the gas-phase reaction Hf(iBu)4 → Hf(iBu)3 + iBu / a collision-limit estimate on r2SCAN-D4//PBE0-D3(BJ) (remark: not checked against measurements) / maximum possible log10 k∞ at 200 °C, k∞ in s⁻¹ -12.8 / maximum possible log10 k∞ at 300 °C, k∞ in s⁻¹ -6.9 / maximum possible log10 k∞ at 400 °C, k∞ in s⁻¹ -2.8
the gas-phase reaction SnMe3(tBu) → SnMe3 + tBu / a collision-limit estimate on ωB97M(2)//PBE0-D3(BJ) (remark: not checked against measurements) / maximum possible log10 k∞ at 200 °C, k∞ in s⁻¹ -8.6 / maximum possible log10 k∞ at 300 °C, k∞ in s⁻¹ -3.6 / maximum possible log10 k∞ at 400 °C, k∞ in s⁻¹ 0.0